r²SCAN gives interstitial N paired with Mn substituting for Ru in Ru (P63/mmc) (supercell size: 96 sites) (remark: not checked against measurements; the functionals find different magnetic states) a binding energy (of the most stable configuration found, positive if they attract) of 0.556 eV.